| Compound | Symmetry | Case | Method | Remark | Result |
|---|---|---|---|---|---|
| Na2Ho2B2TeO10 | P21/c, No. 14 | - | r2SCAN | - | static dielectric constant 9.5 |
| GaGeO3 | P-31m | electrons | HSE06+SOC | - | Seebeck coefficient at 300 K (doping 1e+18 per cm³) -339 μV/K; Seebeck coefficient at 300 K (doping 1e+19 per cm³) -157 μV/K; Seebeck coefficient at 300 K (doping 1e+20 per cm³) -43 μV/K |
| RbMgI3 | Pnma, No. 62 | - | r2SCAN+rVV10 | - | formation energy -1.43 eV per atom |
| VS3 | P21/m, No. 11 | - | r2SCAN+rVV10 | - | volume 17.8 Å³ per atom |
| Li3Sr2TaN4 | Pnnm | - | HSE06 | - | electronic permittivity 4.83; refractive index 2.20; birefringence 0.050; reflectance below the gap 0.140; electronic polarisability 18.2 Å³ per formula unit |
| AgMgPO4 | I-4, No. 82 | - | r2SCAN | - | elastic constant (C16) 0.8 GPa |
| BaSr3Zr4O12 | Pm, No. 6 | - | r2SCAN | signs depend on the cell's orientation | piezoelectric stress coefficient (e31) -0.29 C/m²; piezoelectric stress coefficient (e32) -0.01 C/m²; piezoelectric stress coefficient (e33) 0.32 C/m²; piezoelectric stress coefficient (e35) -0.04 C/m² |
| CaSiP2 | P41212 | - | r2SCAN | - | rms displacement along one axis at 298 K (Ca) 0.109 Å; rms displacement along one axis at 298 K (Si) 0.083 Å; rms displacement along one axis at 298 K (P) 0.093 Å |